We ran transition-state theory on HSE06-D3(BJ)//r2SCAN+rVV10 on the reaction O-H* + Hf(OtBu)4 → O-Hf(OtBu)3* + tBuOH (Hf(OtBu)4 = tetrakis(tert-butoxo)hafnium) on amorphous Si$_2$N$_2$O functionalized with NH$_2$ at 1.7/nm², OH at 3.4/nm² and NH at 3.4/nm² (10 Pa gas pressure, 1.18 nm² cell) (remark: r2SCAN+rVV10 missed its lab check on sticking probabilities; a lower, reacted state exists; crowded by its periodic images; its edge-sharing tetrahedra may be unusually reactive; one patch of a glass that a learned potential made; the slab has a lower form) and found that its log10 of the site-normalised net rate (s⁻¹) at 150 °C, parallel reactions not considered is 4.1, its log10 of the site-normalised net rate (s⁻¹) at 250 °C, parallel reactions not considered is 3.4, its log10 of the site-normalised net rate (s⁻¹) at 350 °C, parallel reactions not considered is 1.9 and its log10 of the site-normalised net rate (s⁻¹) at 450 °C, parallel reactions not considered is 0.9.
We ran r2SCAN+rVV10 on the reaction HfCp(NMe2)3 → Hf(C5H5)(NMe2)2* + NMe2* (HfCp(NMe2)3 = (cyclopentadienyl)tris(dimethylamido)hafnium) at a full inhibitor layer of 1-octanethiol (bound by OctSH → C8H17S* + ½ H2; 5.7 per nm²), less one molecule per cell, on bare Ru(0001) (1.57 nm² cell) (remark: not checked against measurements; from a constrained structure, not a true saddle; the inhibitors move aside, over an unknown barrier; the reference layer relaxed to a lower form) and found that its transition-state energy relative to the separated reactants is 5.20 eV, its transition-state energy relative to the adsorbed state is 5.80 eV and its change in transition-state energy on inhibition, inhibited minus uninhibited, most favourable site on each surface is 7.69 eV.
We ran r2SCAN+rVV10 on the reaction [C4H9S]* + AlH3(NMe3) → H* + [C4H9S]AlH2(NMe3) (AlH3(NMe3) = trihydrido(trimethylamine)aluminium) at a full inhibitor layer of butanethiol (bound by BuSH → C4H9S* + ½ H2; 6.1 per nm²), less one molecule per cell, on clean Cu(111) (slab cell with a surface area of 1.48 nm²) and found that its Al–S distance between the reacting atoms in the transition state is 3.03 Å, its Al–H distance between the reacting atoms in the transition state is 1.66 Å, its H–Cu distance between the reacting atoms in the transition state is 3.11 Å and its S–Cu distance between the reacting atoms in the transition state is 2.27 Å.
We ran RPBE//r2SCAN+rVV10 on the reaction MoO2(acac)2 → C10H13MoO6* + H* (by C-H scission, with the H going to the surface's N; MoO2(acac)2 = bis(acetylacetonato)dioxomolybdenum) on bare TiN(100) (1.78 nm² cell) (remark: r2SCAN+rVV10 missed its lab check on barriers; crowded by its periodic images; the adsorbed molecule has a nearly broken bond) and found that its transition-state energy relative to the adsorbed state is 1.48 eV.
We ran rev-vdW-DF2//r2SCAN+rVV10 on the reaction O-H* + Hf(NMe2)4 → O-Hf(NMe2)3* + HNMe2 (Hf(NMe2)4 = tetrakis(dimethylamido)hafnium) at a full inhibitor layer of CF3C2H4SH (bound by CF3C2H4SH + OH* → C3H4SF3* + H2O; 3.3 per nm²) on amorphous HfO$_2$ with 6.7×10¹⁴ OH/cm² (slab cell with a surface area of 1.19 nm²) (remark: not checked against measurements; an unconfirmed saddle; one patch of a glass that a learned potential made) and found that its transition-state energy relative to the separated reactants is 0.04 eV, its transition-state energy relative to the adsorbed state is 0.73 eV and its change in transition-state energy on inhibition, inhibited minus uninhibited, most favourable site on each surface is 1.71 eV.
When tetrakis(dimethylamido)hafnium adsorbed on a full inhibitor layer of (dimethylamino)dimethyl(octyl)silane (bound by SiMe2(nOct)(NMe2) → SiC11H26N* + CH3*; 1.3 per nm²) on clean W(110) (10 Pa gas pressure, 1.48 nm² cell) is calculated with transition-state theory on r2SCAN+rVV10 (remark: not checked against measurements; with estimated vibrations), the common logarithm of the fraction of sites occupied by the intact molecule at equilibrium at 250 °C, disregarding reactions is -8.8.
We ran HSE06-D3(BJ)//r2SCAN+rVV10 on (1-ethyl-1,4-cyclohexadiene)(ethylbenzene)ruthenium adsorbed on amorphous SiO$_2$ with 4.1 × 10¹⁴ F atoms/cm² (slab cell with a surface area of 1.45 nm²) (remark: not checked against measurements; crowded by its periodic images; one patch of a glass that a learned potential made; the slab has a lower form) and found that its E$_{ads}$ of the molecule (negative = bound) is -0.96 eV.
When the reaction RuCp2 → C10H9Ru* + H* (by C-H scission, with the H going to the surface's O; RuCp2 = bis(cyclopentadienyl)ruthenium) on Mo(110), with half a layer of O in threefold hollows (2×1) (1.12 nm² cell) is calculated with optB88-vdW//r2SCAN+rVV10 (remark: not checked against measurements), the ΔE, separated reactants → adsorbed products is -0.48 eV.
When the reaction HfCl4 → HfCl3* + Cl* at a full inhibitor layer of butanethiol (bound by BuSH + OH* → C4H9S* + H2O; 5.8 per nm²) on hydroxylated (0001) surface of hexagonal La$_2$O$_3$ with 10.0 OH groups per nm² (10 Pa gas pressure, 1.20 nm² cell) is calculated with transition-state theory on optB88-vdW//r2SCAN+rVV10 (remark: not checked against measurements; an unconfirmed saddle; includes a rearrangement of the surface; other bonds change too; the inhibitors move aside, over an unknown barrier; the product can fall back, so it assumes a further step that takes 1 s; the slab has a lower form; the surface has many forms, and lower ones may exist; with estimated vibrations), the log10 of the site-normalised net rate (s⁻¹) at 150 °C, parallel reactions not considered is -28.7, the log10 of the site-normalised net rate (s⁻¹) at 250 °C, parallel reactions not considered is -25.9 and the log10 of the site-normalised net rate (s⁻¹) at 350 °C, parallel reactions not considered is -24.0.
We ran transition-state theory on optB88-vdW//r2SCAN+rVV10 on the reaction [C2H5S2]* + MoCl5 → Cl* + [C2H5S2]MoCl4 at a full inhibitor layer of 1,2-ethanedithiol (bound by ethanedithiol + OH* → C2H5S2* + H2O; 2.7 per nm²) on amorphous Al$_2$O$_3$ with 7.2×10¹⁴ OH/cm² (10 Pa gas pressure, 1.11 nm² cell) (remark: not checked against measurements; an unconfirmed saddle; one patch of a glass that a learned potential made; the slab has a lower form; with estimated vibrations) and found that its E$_a$(from adsorbed state, 400 °C) in the Arrhenius rate law is 0.27 eV, its log10(k/s⁻¹) from the adsorbed state at 400 °C is 11.1, its log10 of the back-reaction rate constant in s⁻¹ at 400 °C is 8.3 and its log10 of the reactive sticking coefficient at 400 °C is 0.0.
We ran rev-vdW-DF2//r2SCAN+rVV10 on the reaction Ru(PhEt)* + H2 → RuH(PhEt·H)* on amorphous MoO3 with 4.1 OH per nm² (a model of molybdenum's native oxide), carrying the product of Ru(PhEt)(Et-chd) → Ru(PhEt)* + Et-chd (1.46 nm² cell) (remark: not checked against measurements; a lower path may exist; a structure isn't fully relaxed; an approximate top, which may be no true saddle; includes a rearrangement of the surface; its electronic state is in doubt; one patch of a glass that a learned potential made; the precursor's own reaction is doubtful) and found that its transition-state energy relative to the adsorbed state is 1.12 eV.
When the reaction Ge-H* + RuO4 → Ge-(RuO4·H)* on Si0.5Ge0.5(100)-(2×1), with one H on each dimer atom (1.22 nm² cell, gas at 10 Pa) is calculated with transition-state theory on rev-vdW-DF2//r2SCAN+rVV10 (remark: this method missed its lab check on sticking probabilities; a lower, reacted state exists; one random arrangement of the alloy; with estimated vibrations), the log10 of the site-normalised net rate (s⁻¹) at 150 °C, parallel reactions not considered is 4.2, the log10 of the site-normalised net rate (s⁻¹) at 250 °C, parallel reactions not considered is 3.8, the log10 of the site-normalised net rate (s⁻¹) at 350 °C, parallel reactions not considered is 3.4 and the log10 of the site-normalised net rate (s⁻¹) at 450 °C, parallel reactions not considered is 2.0.
We ran rev-vdW-DF2//r2SCAN+rVV10 on the reaction Ru(EtCp)2 → C14H17Ru* + H* (by C-H scission, on the surface's metal atoms; Ru(EtCp)2 = bis(ethylcyclopentadienyl)ruthenium) at a full inhibitor layer of (dimethylamino)trimethylsilane (bound by SiMe3(NMe2) → SiC5H14N* + ½ H2; 2.0 per nm²), less one molecule per cell, on uncovered t-W$_2$N(001), β-Mo$_2$N prototype (slab cell with a surface area of 1.46 nm²) (remark: not checked against measurements; an unconfirmed saddle; its electronic state is in doubt; the slab has a lower form) and found that its transition-state energy relative to the separated reactants is -0.23 eV, its transition-state energy relative to the adsorbed state is 0.54 eV and its change in transition-state energy on inhibition, inhibited minus uninhibited, most favourable site on each surface is 3.18 eV.
We ran transition-state theory on r2SCAN+rVV10 on the reaction Ru(EtCp)2 → C14H17Ru* + H* (by C-H scission; Ru(EtCp)2 = bis(ethylcyclopentadienyl)ruthenium) at a full inhibitor layer of butanethiol (bound by BuSH → C4H9S* + H*; 2.5 per nm²) on pristine (100) surface of TiC (10 Pa gas pressure, 1.21 nm² cell) (remark: not checked against measurements; an unconfirmed saddle; the product can fall back, so it assumes a further step that takes 1 s; with estimated vibrations) and found that its log10 of the site-normalised net rate (s⁻¹) at 150 °C, parallel reactions not considered is -24.2, its log10 of the site-normalised net rate (s⁻¹) at 250 °C, parallel reactions not considered is -22.2 and its log10 of the site-normalised net rate (s⁻¹) at 350 °C, parallel reactions not considered is -20.9.
When the reaction O-H* + MoCl5 → O-MoCl4* + HCl at a full inhibitor layer of trimethoxy(propyl)silane (bound by Si(nPr)(OMe)3 + H* → SiC5H13O2* + CH4O; 1.6 per nm²) on amorphous Ta2O5 with 4.7 OH per nm² (1.27 nm² cell, gas at 10 Pa) is calculated with transition-state theory on optB88-vdW//r2SCAN+rVV10 (remark: not checked against measurements; one patch of a glass that a learned potential made; the slab has a lower form; with estimated vibrations), the log10 of the site-normalised net rate (s⁻¹) at 250 °C, parallel reactions not considered is -0.1, the log10 of the site-normalised net rate (s⁻¹) at 400 °C, parallel reactions not considered is -0.2 and the log10 of the site-normalised net rate (s⁻¹) at 550 °C, parallel reactions not considered is -0.2.
We ran transition-state theory on optB88-vdW//r2SCAN+rVV10 on the reaction [C2H3O2]* + MoCp2H2 → H* + [C2H3O2]MoH(C5H5)2 (MoCp2H2 = bis(cyclopentadienyl)dihydridomolybdenum) at a full inhibitor layer of acetic acid (bound by AcOH + NH2* → C2H3O2* + NH3; 4.3 per nm²), less one molecule per cell, on a-Si$_3$N$_4$ with 4.3 NH$_2$/nm² and 4.3 NH/nm² (10 Pa gas pressure, 1.16 nm² cell) (remark: not checked against measurements; its edge-sharing tetrahedra may be unusually reactive; one patch of a glass that a learned potential made; the slab has a lower form; with estimated vibrations) and found that its Arrhenius activation energy of the gaseous product's desorption step, 250 °C is 1.28 eV and its log10 k$_{des}$ (k$_{des}$ in s⁻¹) for the gaseous product at 250 °C is 7.3.